First-principles data

compound & symmetry & system & theory & remark & result \\
\hline
CsNbO3 & R3m & - & MACE-MPA-0 (machine-learned potential) & doubtful: the cell is unstable against strain in DFT & c$_{11}$ 125.2 GPa; c$_{12}$ 41.34 GPa; c$_{13}$ 10.81 GPa; c$_{33}$ 146.4 GPa; c$_{44}$ 6.68 GPa \\
CI2OS & P21/c & - & HSE06+D3(BJ) & - & volume per atom 27.5 Å3/atom \\
C20Br14N4 & P-1 & at 3 GPa & r²SCAN+D3(BJ) & - & computed E$_g$ (direct) 1.273 eV \\
Ge$_5$Si$_4$C$_3$ & Pm & - & DFT (PBEsol) & - & volume per atom 16.2 Å3/atom \\
PtTiSe$_2$Te$_2$ & Cm & same cell size and shape as ZrPtSe$_2$Te$_2$ & rev-vdW-DF2 & - & average DOS within approximately ±0.2 eV of the Fermi level 0.240 states/eV per atom \\
NbIrCo2 & Amm2 & +2% uniaxial strain along [010] & optB88-vdW & - & average DOS within approximately ±0.2 eV of the Fermi level 0.847 states/eV per atom \\
VIn$_2$AsO$_8$ & I$\bar{4}$ & - & HSE06+BSE & - & E$_b$^exc of the direct-exciton ground state 1.077 eV; reflectance R at λ = 589 nm 14.30 %; index of refraction at 589 nm 2.216 \\
BSc$_3$N$_4$ & Imm2 & - & DFT (r2SCAN) & - & density ρ 3.374 g/cm3; average nearest-neighbor distance 1.839 Å; lattice parameter along the a axis 3.186 Å; cell length b 10.08 Å; cell parameter along the c axis 6.184 Å; mean distance between the boron site and the 3 closest atoms 1.664 Å \\
Li$_7$Pt & Fm$\bar{3}$m & (001) in-plane biaxial strain of +2% & DFT (PBEsol) & - & volume per atom 15.2 Å3/atom \\
Hg2MgZnSe4 & Ama2 & - & DFT (r2SCAN) & - & heat of formation -0.69 eV/atom \\
Ti$_2$ZrSr$_3$O$_9$ & Cmmm & at p = 6 GPa & DFT (PBEsol) & - & m$_h$* (harmonic average over directions) 1.287 m0 \\
GaAlZn$_4$O$_7$ & P6$_3$/mmc & (0001) in-plane biaxial strain of +1.5% & TASK & - & computed E$_g$ (direct) 2.739 eV \\
Al$_6$Ga$_2$N$_6$AsP & Cm & - & LAK & - & computed E$_g$ 0.26 eV \\
MnGe$_3$S$_2$Te$_2$ & R$\bar{3}$m & - & MACE-MPA-0 (machine-learned potential) & - & K$_0$ 57 GPa \\
AlGaRh$_2$Ta$_2$ & P$\bar{6}$m2 & - & rev-vdW-DF2 & - & heat of formation -0.54 eV/atom \\
HfMnCoSn & F-43m & - & DFT-LDA & - & volume per atom 14.2 Å3/atom \\
NiCo$_2$Fe$_5$ & R3m & - & MACE-MPA-0 (machine-learned potential) & - & volume per atom 11.7 Å3/atom \\
Ta4AuHgC2 & P-6m2 & - & PET-OMAD-S (machine-learned potential) & - & lowest ω$_{opt}$(Γ) (< 0 if imaginary) 46.28 cm^-1 \\
ZnBa$_2$O$_3$ & P$\bar{3}$m1 & - & hybrid DFT (HSE06) & - & heat of formation -1.98 eV/atom \\
C$_{10}$H$_{14}$O$_4$Pt & P$\bar{1}$ & (001) in-plane biaxial strain of +1% & r²SCAN+rVV10 & - & longest Pt bond length in the first coordination shell 1.987 Å; strain component in the direction normal to (001) -0.662 % \\
SnCdAs$_2$ & Cm & - & PBEsol+D3(BJ) & - & average DOS within approximately ±0.2 eV of the Fermi level 0.194 states/eV per atom; Fermi-surface average of v$_F$ 3.640 10⁵ m/s \\
Zn$_2$SbTi$_3$O$_8$ & R$\bar{3}$m & same cell size and shape as Zn$_2$SbNi$_3$O$_8$ & PET-OMat-S (machine-learned potential) & - & c$_{44}$ 27.34 GPa; Poisson's ratio (Voigt–Reuss–Hill average) 0.429; longitudinal sound velocity v$_l$ (polycrystalline) 6.438 km/s; shear sound speed (polycrystalline) 2.264 km/s; Debye temperature from elastic constants 343.3 K \\
CuSiO$_3$ & Pmma & under biaxial strain of -2.4% in the (001) plane, other dimensions fixed & mBEEF & not the ground state; doubtful & conduction-band effective mass 2.26 m0 \\
GeCl$_4$ & I$\bar{4}$2m & at p = 6 GPa & rVV10 & doubtful & conduction-band effective mass 0.90 m0 \\
RuSrTeO$_6$ & P312 & (0001) in-plane biaxial strain of -2.25% & hybrid DFT (HSE06) & - & largest local spin magnetic moment μ$_{spin}$ 1.317 μB; total energy per atom referenced to zero strain 13.95 meV atom⁻¹; average of the two in-plane principal stresses (tension taken as positive) -7.129 GPa \\
K$_2$SiAsP & Ima2 & - & PBEsol+D3 & - & m$_h$* (harmonic average over directions) 0.866 m0 \\
InYb$_3$C & Pm$\bar{3}$m & - & DFT (r2SCAN) & doubtful: two programs disagree under PBEsol & lattice parameter along the a axis 4.977 Å; average nearest-neighbor distance 2.695 Å \\
ZnSnMgSe$_3$ & P3m1 & same cell size and shape as CdSnZnSe$_3$ & DFT (PBEsol) & - & average nearest-neighbor distance 2.762 Å; mean distance between the magnesium site and the 6 closest atoms 2.768 Å \\
Ag$_3$NiRh$_2$ & C2/m & - & r²SCAN+rVV10 & - & average DOS within approximately ±0.2 eV of the Fermi level 0.913 states/eV per atom; spin polarization P close to the Fermi level -53.48 %; largest local spin magnetic moment μ$_{spin}$ 0.911 μB \\
Cd$_2$Zn$_4$NiMn & P4/mmm & - & vdW-DF-cx & - & average DOS within approximately ±0.2 eV of the Fermi level 0.394 states/eV per atom; spin polarization P close to the Fermi level -13.54 %; largest local spin magnetic moment μ$_{spin}$ 3.173 μB \\
MnCoFe & Pnma & - & PET-OMat-S (machine-learned potential) & - & K$_0$ 130 GPa \\
HgMg$_2$Se$_2$Te & Cmc2$_1$ & - & LMBJ & - & m$_h$* (harmonic average over directions) 0.681 m0 \\